| Formula | Space group | System | Functional | Energy relative to the unstrained cell [meV/atom] | Mean in-plane stress, positive in tension [GPa] |
|---|---|---|---|---|---|
| InAl$_{3}$N$_{2}$As$_{2}$ | P3m1 | -1% isotropic strain within the (11-20) plane | PET-OMAD-S (machine-learned potential) | 1.605 | -1.498 |